DFT results

a-InGaZnO4, O atom (neighbours Ga at 1.79 Å (which has 4 O), Zn at 1.93 Å (4 O), Zn at 1.94 Å (4 O)), defect-free, quenched sample 8, 1 eV broadening, energy scale calibrated to ZnO's measured peak | r2SCAN with half a core hole (remark: such values missed their lab check; a learned potential made the glass) | O K-edge absorption onset at a cross section of 0.25 Mb 532.42 eV | E_centroid (O K-edge XAS, 528–548 eV) 538.99 eV | energy position of peak 1 of 2 in the O K-edge X-ray absorption near-edge structure 538.1 eV | O K-edge absorption peak energy (2nd of 2 peaks) 545.2 eV